At the r²SCAN+rVV10 level, KLaVS4 (space group P-1) shows a Nv at 300 K of 1.8e+20 cm⁻³, a splitting between the top valence band and the next same-spin band of 0.01 eV and a ΔE to VB top of opposite spin of 1.55 eV.

At the HSE06 level, orthorhombic rubidium silver fluoride (RbAg2F3) (space group Pmmn) shows a calculated direct band gap of 3.23 eV and a calculated SOC-corrected band gap of 2.03 eV.

According to r²SCAN+rVV10, rhombohedral sodium lanthanum tin sulfide (Na3La3SnS8) (space group R-3m) has a closest Sn–S contact distance of 2.61 Å, a closest La–S contact distance of 2.85 Å and a closest Na–S contact distance of 2.90 Å.

At the r2SCAN level, Zr2CO (space group R-3m) shows a modulus of rigidity of 121 GPa, a Young modulus of 304 GPa, a Poisson's ratio σ of 0.26, a density ρ of 6.90 g/cm3, a bulk modulus of elasticity of 209 GPa and an A^U of 0.16.